Calculated properties

Q: What does r²SCAN, for the best-conducting or the mean polarisation give for NbTeSe (space group No. 156)?
A: The threshold energy for interband transitions to give ε″ = 1 (most conductive or averaged polarisation) is 0.57 eV.

Task: estimate the r²SCAN, for the best-conducting or the mean polarisation result for Li₃Ba₄H₁₀ (lithium barium hydride) (space group No. 139).
Answer: threshold energy for interband transitions to give ε″ = 1 (most conductive or averaged polarisation) 0.93 eV